DFT results

- Ni$_{2}$HfGe$_{2}$ (space group I4/mmm, no. 139): HSE06 (remark: doubtful: it includes the strain energy of another functional's geometry) formation enthalpy -0.54 eV atom⁻¹
- Ir2PbGe (space group Pmc21): PET-OMAD-S (machine-learned potential) volume per atom 18.1 Å³/atom